First-principles data

- gas-phase dissociation EtC≡CEt → CH3CH2CC + C2H5, parent molecule: 3-hexyne: B2GP-PLYP-D3(BJ)//ωB97X-D3(BJ) (remark: not checked against measurements) bond strength (BDE, 0 K) 5.34 eV
- GeCl(NH$_{2}$)$_{2}$ → GeCl(NH$_{2}$) + NH$_{2}$ (gas phase): r²SCAN-D4//ωB97X-D3(BJ) (remark: not checked against measurements) bond strength (BDE, 0 K) 1.46 eV
- the gas-phase dissociation AlPhCl → AlPh + Cl: ωB97M-V//ωB97X-D3(BJ) (remark: not checked against measurements) bond strength (BDE, 0 K) 3.49 eV
- the gas-phase dissociation W(CO)2(N2) → W(CO)(N2) + CO: B2GP-PLYP-D3(BJ)//ωB97X-D3(BJ) (remark: not checked against measurements; a ground state's spin is unsure) bond strength (BDE, 0 K) 3.33 eV
- unimolecular decomposition of ZrH$_{2}$F(g) to ZrH$_{2}$(g) and F(g): r²SCAN-D4//ωB97X-D3(BJ) (remark: not checked against measurements) bond strength (BDE, 0 K) 6.86 eV
- gas-phase dissociation SnMe3Et → SnMe3 + C2H5: B2GP-PLYP-D3(BJ)//ωB97X-D3(BJ) (remark: not checked against measurements) bond strength (BDE, 0 K) 2.76 eV
- N–C bond in gas-phase CN, parent molecule: cyano radical: PBE0-D3(BJ)//ωB97X-D3(BJ) (remark: not checked against measurements) bond strength (BDE, 0 K) 7.60 eV
- unimolecular decomposition of SiH(NH$_{2}$)$_{3}$(g) to Si(NH$_{2}$)$_{3}$(g) and H(g): r²SCAN-D4//ωB97X-D3(BJ) (remark: not checked against measurements) bond strength (BDE, 0 K) 3.82 eV
- the gas-phase dissociation MoOF4 → MoF4 + O: B2GP-PLYP-D3(BJ)//ωB97X-D3(BJ) (remark: not checked against measurements) bond strength (BDE, 0 K) 6.13 eV
- Ir(C$_{2}$H$_{4}$)(CO) → Ir(C$_{2}$H$_{4}$) + CO (gas phase): B2GP-PLYP-D3(BJ)//ωB97X-D3(BJ) (remark: not checked against measurements) bond strength (BDE, 0 K) 2.47 eV
- gas-phase dissociation SiMeI2 → SiI2 + CH3: PBE0-D3(BJ)//ωB97X-D3(BJ) (remark: not checked against measurements) bond strength (BDE, 0 K) 2.23 eV
- unimolecular decomposition of ZnH$_{2}$(g) to ZnH(g) and H(g): r²SCAN-D4//ωB97X-D3(BJ) (remark: not checked against measurements) bond strength (BDE, 0 K) 3.27 eV